Computed values

According to r²SCAN, the cesium iron arsenide CsFe2As2 [I4/mmm, tetragonal] has a density of 5.38 g/cm3, a cohesive energy per atom of 3.53 eV atom⁻¹ and a DOS(EF) of 0.38 per eV per atom.

According to PBEsol+DMFT at 600 K with a fixed double counting, paramagnetic, the nickel rhodium hydride Ni4RhH4 [I4/m, tetragonal] has a paramagnetic DMFT band gap of 0.0 eV, a DFT+DMFT mass enhancement factor of 1.6, a Sommerfeld constant per formula unit calculated within DMFT of 28.7 mJ/(mol K²), a maximum root-mean-square z component of the instantaneous local moment in DMFT of 1.17 Bohr magnetons and a maximum single-axis long-lived local moment of the paramagnetic phase from DMFT of 0.2 Bohr magnetons.

According to HSE06, BaSb2 [P21/m] has a calculated band gap Eg of 0.00 eV.

According to HSE06, Pb6SiO8 [F-43m] has a calculated min. direct gap of 3.41 eV.

According to r²SCAN, the strontium nickel antimonide SrNi5Sb3 [Cmcm, orthorhombic] has a total magnetic moment per atom of 0.00 μB per atom.

According to HSE06, the yttrium silver telluride YAgTe2 [P-3m1, trigonal] has a calculated min. direct gap of 1.81 eV.

According to r²SCAN, the barium osmium iridium phosphide BaOs2Ir4P2 [I4/mmm, tetragonal] (spin-paired calculation) has a volume of 17.3 Å3/atom.

According to r2SCAN+U, the ruthenium vanadium oxide RuVO5 [Cc, monoclinic] has a largest local moment of 1.00 Bohr magnetons, a net magnetization of 0.00 T and an E(lowest non-FM order) − E(FM) of -144 meV per magnetic atom.

According to r2SCAN+rVV10, the niobium iodide NbI5 [I4, tetragonal] has a total magnetic moment per atom of 0.00 μB per atom.

According to r²SCAN, the barium calcium titanium oxide BaCaTi2O6 [I4mm, tetragonal] has a calculated band gap Eg of 2.47 eV.

According to r2SCAN+D4, (SF3)(SOF2)(SO3F) [P1] has a volume of 14.6 Å3/atom.

At the r2SCAN with spin-orbit coupling in second variation level, the rubidium rhenium bromide Rb2ReBr6 [Fm-3m, cubic] shows a r2SCAN m_orb at the site with the largest local moment of -0.096 Bohr magnetons.

At the HSE06 level, the manganese chromium selenide Mn2CrSe3 [P6_3/mcm, hexagonal] shows a calculated band gap Eg of 0.48 eV.

According to HSE06, the hafnium tantalum oxide Hf3Ta2O11 [P2_1/c, monoclinic] has a calculated band gap Eg of 4.96 eV.

At the HSEsol level, the thallium silver gold telluride Tl2AgAuTe4 [I-42m, tetragonal] shows a calculated min. direct gap of 0.72 eV, a density of 8.44 g/cm3 and an energy above the convex hull of competing phases of 138 meV/atom.

At the r2SCAN+U level, Cs2MnTeO6 [P-6m2] shows a density of 4.84 g/cm3 and an energy above the convex hull of competing phases of 39 meV/atom.

At the r2SCAN+U+rVV10 level, the potassium tungsten chloride K2WCl6 [I4/mmm, tetragonal] shows a density of 3.36 g/cm3 and an energy above the convex hull of competing phases of -66 meV/atom.

At the PBE level, the cesium niobium bromide CsNbBr6 [R-3, rhombohedral] shows a density of 3.77 g/cm3, an energy above the convex hull of competing phases of -30 meV/atom and a cohesive energy per atom of 3.15 eV atom⁻¹.

Experimentally, Be(OH)2 (P212121) has a density of 1.92 g/cm³ (298 K) and a cohesive energy of 517.98 kcal/mol (single crystal, atomization enthalpy at 298.15 K). At the r2SCAN+rVV10 level, Be(OH)2 [C2, monoclinic] shows a density of 2.08 g/cm3, an energy above the convex hull of competing phases of 45 meV/atom and a cohesive energy per atom of 4.66 eV atom⁻¹.

According to r²SCAN, the ruthenium molybdenum selenide RuMo2Se4 [P1, triclinic] has a density of 6.64 g/cm3, an energy above the convex hull of competing phases of 48 meV/atom and a cohesive energy per atom of 4.58 eV atom⁻¹.

According to r2SCAN+rVV10, KB3O5 [P2_1/c, monoclinic] has a calculated band gap Eg of 5.95 eV.

At the r²SCAN level, intermetallic RbAu4Sn2 [I422, tetragonal] shows a volume of 28.4 Å3/atom.

According to r²SCAN, the gadolinium copper phosphide Gd2Cu10P7 [R-3m, rhombohedral] has a density of 6.52 g/cm3, an energy above the convex hull of competing phases of 54 meV/atom, a cohesive energy per atom of 4.15 eV atom⁻¹ and a DOS(EF) of 0.38 per eV per atom.

According to r2SCAN+U+rVV10, alpha-CoV2O6 [C2/m] has a calculated band gap Eg of 2.27 eV.